First-principles data

orthorhombic Zn7AuCu5 (#44); r²SCAN; Fermi-level DOS projected onto Cu 3d orbitals (per eV per Cu atom) 0.070; Fermi-level DOS projected onto Au 5d orbitals (per eV per Au atom) 0.054; Fermi-level DOS projected onto Zn 3d orbitals (per eV per Zn atom) 0.005
orthorhombic Al3Pd2La5 (#63); r²SCAN; Fermi-level DOS projected onto La 5d orbitals (per eV per La atom) 0.90; Fermi-level DOS projected onto La 4f orbitals (per eV per La atom) 0.094; Fermi-level DOS projected onto Pd 4d orbitals (per eV per Pd atom) 0.19; Fermi-level DOS projected onto Al 3p orbitals (per eV per Al atom) 0.51
orthorhombic Ni6WV (#25); r²SCAN; Fermi-level DOS projected onto V 3d orbitals (per eV per V atom) 1.04; Fermi-level DOS projected onto W 5d orbitals (per eV per W atom) 0.66; Fermi-level DOS projected onto Ni 3d orbitals (per eV per Ni atom) 0.48
orthorhombic Ru2YSiC (#63); r²SCAN; Fermi-level DOS projected onto Y 4d orbitals (per eV per Y atom) 0.41; Fermi-level DOS projected onto Ru 4d orbitals (per eV per Ru atom) 0.68; Fermi-level DOS projected onto Si 3p orbitals (per eV per Si atom) 0.17; Fermi-level DOS projected onto C 2p orbitals (per eV per C atom) 0.14
tetragonal TiYAsO (#129); r²SCAN; Fermi-level DOS projected onto Y 4d orbitals (per eV per Y atom) 0.12; Fermi-level DOS projected onto Ti 3d orbitals (per eV per Ti atom) 1.42; Fermi-level DOS projected onto As 4s orbitals (per eV per As atom) 0.007; Fermi-level DOS projected onto As 4p orbitals (per eV per As atom) 0.18; Fermi-level DOS projected onto O 2p orbitals (per eV per O atom) 0.039
CuAu8In2 (Immm); r²SCAN; Fermi-level DOS projected onto Cu 3d orbitals (per eV per Cu atom) 0.10; Fermi-level DOS projected onto Au 5d orbitals (per eV per Au atom) 0.099; Fermi-level DOS projected onto In 5s orbitals (per eV per In atom) 0.14; Fermi-level DOS projected onto In 5p orbitals (per eV per In atom) 0.40
Ti2MoCo (Fm-3m); r²SCAN; Fermi-level DOS projected onto Ti 3d orbitals (per eV per Ti atom) 0.53; Fermi-level DOS projected onto Mo 4d orbitals (per eV per Mo atom) 0.99; Fermi-level DOS projected onto Co 3d orbitals (per eV per Co atom) 1.02
tetragonal Ga10IrLa2 (#139); r²SCAN; Fermi-level DOS projected onto La 5d orbitals (per eV per La atom) 0.28; Fermi-level DOS projected onto La 4f orbitals (per eV per La atom) 0.13; Fermi-level DOS projected onto Ir 5d orbitals (per eV per Ir atom) 0.23; Fermi-level DOS projected onto Ga 4s orbitals (per eV per Ga atom) 0.045; Fermi-level DOS projected onto Ga 4p orbitals (per eV per Ga atom) 0.22
orthorhombic PtPd5Y2 (#55); r²SCAN; Fermi-level DOS projected onto Y 4d orbitals (per eV per Y atom) 0.33; Fermi-level DOS projected onto Pd 4d orbitals (per eV per Pd atom) 0.33; Fermi-level DOS projected onto Pt 5d orbitals (per eV per Pt atom) 0.50
orthorhombic PtHf3C (#63); r²SCAN; Fermi-level DOS projected onto Hf 5d orbitals (per eV per Hf atom) 0.58; Fermi-level DOS projected onto Pt 5d orbitals (per eV per Pt atom) 0.21; Fermi-level DOS projected onto C 2p orbitals (per eV per C atom) 0.077
orthorhombic Zn2Pd8Si (#71); r²SCAN; Fermi-level DOS projected onto Pd 4d orbitals (per eV per Pd atom) 0.24; Fermi-level DOS projected onto Zn 3d orbitals (per eV per Zn atom) 0.008; Fermi-level DOS projected onto Si 3p orbitals (per eV per Si atom) 0.37
tetragonal GaAu2Ti3 (#123); r²SCAN; Fermi-level DOS projected onto Ti 3d orbitals (per eV per Ti atom) 0.85; Fermi-level DOS projected onto Au 5d orbitals (per eV per Au atom) 0.12; Fermi-level DOS projected onto Ga 4s orbitals (per eV per Ga atom) 0.015; Fermi-level DOS projected onto Ga 4p orbitals (per eV per Ga atom) 0.13
orthorhombic GaNiDy (#62); r²SCAN; Fermi-level DOS projected onto Dy 5d orbitals (per eV per Dy atom) 0.57; Fermi-level DOS projected onto Ni 3d orbitals (per eV per Ni atom) 0.40; Fermi-level DOS projected onto Ga 4s orbitals (per eV per Ga atom) 0.034; Fermi-level DOS projected onto Ga 4p orbitals (per eV per Ga atom) 0.56
tetragonal RhCoHf2 (#123); r²SCAN; Fermi-level DOS projected onto Hf 5d orbitals (per eV per Hf atom) 0.63; Fermi-level DOS projected onto Co 3d orbitals (per eV per Co atom) 0.18; Fermi-level DOS projected onto Rh 4d orbitals (per eV per Rh atom) 0.39
TiCuGaSi (P4/nmm); r²SCAN; Fermi-level DOS projected onto Ti 3d orbitals (per eV per Ti atom) 1.28; Fermi-level DOS projected onto Cu 3d orbitals (per eV per Cu atom) 0.14; Fermi-level DOS projected onto Ga 4s orbitals (per eV per Ga atom) 0.032; Fermi-level DOS projected onto Ga 4p orbitals (per eV per Ga atom) 0.27; Fermi-level DOS projected onto Si 3p orbitals (per eV per Si atom) 0.15
orthorhombic SnZn2PtSr (#44); r²SCAN; Fermi-level DOS projected onto Sr 4d orbitals (per eV per Sr atom) 0.70; Fermi-level DOS projected onto Pt 5d orbitals (per eV per Pt atom) 0.27; Fermi-level DOS projected onto Zn 3d orbitals (per eV per Zn atom) 0.011; Fermi-level DOS projected onto Sn 5s orbitals (per eV per Sn atom) 0.040; Fermi-level DOS projected onto Sn 5p orbitals (per eV per Sn atom) 0.58
trigonal AgRh2Ba6 (#162); r²SCAN; Fermi-level DOS projected onto Ba 5d orbitals (per eV per Ba atom) 0.61; Fermi-level DOS projected onto Rh 4d orbitals (per eV per Rh atom) 0.12; Fermi-level DOS projected onto Ag 4d orbitals (per eV per Ag atom) 0.012
monoclinic CuCaSr (#12); r²SCAN; Fermi-level DOS projected onto Sr 4d orbitals (per eV per Sr atom) 0.76; Fermi-level DOS projected onto Ca 3d orbitals (per eV per Ca atom) 0.56; Fermi-level DOS projected onto Cu 3d orbitals (per eV per Cu atom) 0.048
BaRhSn2 (Cmcm); r²SCAN; Fermi-level DOS projected onto Ba 5d orbitals (per eV per Ba atom) 0.35; Fermi-level DOS projected onto Rh 4d orbitals (per eV per Rh atom) 0.47; Fermi-level DOS projected onto Sn 5s orbitals (per eV per Sn atom) 0.040; Fermi-level DOS projected onto Sn 5p orbitals (per eV per Sn atom) 0.35
tetragonal Sn2Ni7GeAs2 (#139); r²SCAN; Fermi-level DOS projected onto Ni 3d orbitals (per eV per Ni atom) 0.28; Fermi-level DOS projected onto Sn 5s orbitals (per eV per Sn atom) 0.075; Fermi-level DOS projected onto Sn 5p orbitals (per eV per Sn atom) 0.25; Fermi-level DOS projected onto Ge 4s orbitals (per eV per Ge atom) 0.024; Fermi-level DOS projected onto Ge 4p orbitals (per eV per Ge atom) 0.15; Fermi-level DOS projected onto As 4s orbitals (per eV per As atom) 0.018
trigonal CrMoW (#156); r²SCAN; Fermi-level DOS projected onto W 5d orbitals (per eV per W atom) 0.28; Fermi-level DOS projected onto Mo 4d orbitals (per eV per Mo atom) 0.31; Fermi-level DOS projected onto Cr 3d orbitals (per eV per Cr atom) 0.60
hexagonal AlCuLu (#189); r²SCAN; Fermi-level DOS projected onto Lu 5d orbitals (per eV per Lu atom) 0.79; Fermi-level DOS projected onto Lu 4f orbitals (per eV per Lu atom) 0.004; Fermi-level DOS projected onto Cu 3d orbitals (per eV per Cu atom) 0.090; Fermi-level DOS projected onto Al 3p orbitals (per eV per Al atom) 0.47
rhombohedral Rh3Ca2As (#166); r²SCAN; Fermi-level DOS projected onto Ca 3d orbitals (per eV per Ca atom) 0.13; Fermi-level DOS projected onto Rh 4d orbitals (per eV per Rh atom) 0.62; Fermi-level DOS projected onto As 4s orbitals (per eV per As atom) 0.018; Fermi-level DOS projected onto As 4p orbitals (per eV per As atom) 0.33
monoclinic PtCo2Zr8 (#12); r²SCAN; Fermi-level DOS projected onto Zr 4d orbitals (per eV per Zr atom) 0.81; Fermi-level DOS projected onto Co 3d orbitals (per eV per Co atom) 0.35; Fermi-level DOS projected onto Pt 5d orbitals (per eV per Pt atom) 0.39
La3PtSi3 (Imm2); r²SCAN; Fermi-level DOS projected onto La 5d orbitals (per eV per La atom) 0.81; Fermi-level DOS projected onto La 4f orbitals (per eV per La atom) 0.075; Fermi-level DOS projected onto Pt 5d orbitals (per eV per Pt atom) 0.15; Fermi-level DOS projected onto Si 3p orbitals (per eV per Si atom) 0.24
tetragonal Bi2AuBa7O2 (#139); r²SCAN+rVV10; Fermi-level DOS projected onto Ba 5d orbitals (per eV per Ba atom) 0.080; Fermi-level DOS projected onto Au 5d orbitals (per eV per Au atom) 0.008; Fermi-level DOS projected onto Bi 6s orbitals (per eV per Bi atom) 0.00; Fermi-level DOS projected onto Bi 6p orbitals (per eV per Bi atom) 0.009; Fermi-level DOS projected onto O 2p orbitals (per eV per O atom) 0.001
monoclinic Ir2Sc6O (#14); r²SCAN; Fermi-level DOS projected onto Sc 3d orbitals (per eV per Sc atom) 0.79; Fermi-level DOS projected onto Ir 5d orbitals (per eV per Ir atom) 0.22; Fermi-level DOS projected onto O 2p orbitals (per eV per O atom) 0.027
cubic MnFe2Si (#225); r²SCAN; Fermi-level DOS projected onto Fe 3d orbitals (per eV per Fe atom) 0.81; Fermi-level DOS projected onto Mn 3d orbitals (per eV per Mn atom) 0.52; Fermi-level DOS projected onto Si 3p orbitals (per eV per Si atom) 0.090
hexagonal TaCs6P4 (#186); r²SCAN+rVV10; Fermi-level DOS projected onto Ta 5d orbitals (per eV per Ta atom) 0.027; Fermi-level DOS projected onto P 3p orbitals (per eV per P atom) 1.64
tetragonal PtPd9Y2 (#123); r²SCAN; Fermi-level DOS projected onto Y 4d orbitals (per eV per Y atom) 0.20; Fermi-level DOS projected onto Pd 4d orbitals (per eV per Pd atom) 0.64; Fermi-level DOS projected onto Pt 5d orbitals (per eV per Pt atom) 1.25
Ba2NiIr (R3m); r²SCAN+rVV10; Fermi-level DOS projected onto Ba 5d orbitals (per eV per Ba atom) 0.27; Fermi-level DOS projected onto Ni 3d orbitals (per eV per Ni atom) 0.27; Fermi-level DOS projected onto Ir 5d orbitals (per eV per Ir atom) 0.25
rhombohedral PtRh3Ba8 (#166); r²SCAN+rVV10; Fermi-level DOS projected onto Ba 5d orbitals (per eV per Ba atom) 0.67; Fermi-level DOS projected onto Rh 4d orbitals (per eV per Rh atom) 0.16; Fermi-level DOS projected onto Pt 5d orbitals (per eV per Pt atom) 0.052